Computed values

## B4 ZnO, Mo-for-Zn substitution, charge +2, spin 1, about C3v symmetry, nucleus: Mo with 5 O at 1.91 to 2.19 Å, part of the defect and with the most spin
PBEsol on HSE06 geometries results
remark: transition-metal guests' couplings missed their lab check; the orbital term is left out, and may be large
⁹⁵Mo Fermi contact coupling: 60.5 MHz
molybdenum-95 axial hyperfine coupling b (A∥ = a + 2b): -14.9 MHz

## C (space group Fd-3m), substitutional Mo impurity, charge -1, spin 1/2, about D2d symmetry, nucleus: Mo with 12 C at 1.86 to 2.59 Å, part of the defect and with the most spin
PBEsol on HSE06 geometries results
remark: transition-metal guests' couplings missed their lab check; the orbital term is left out, and may be large
⁹⁵Mo Fermi contact coupling: 30.0 MHz
molybdenum-95 axial hyperfine coupling b (A∥ = a + 2b): -23.5 MHz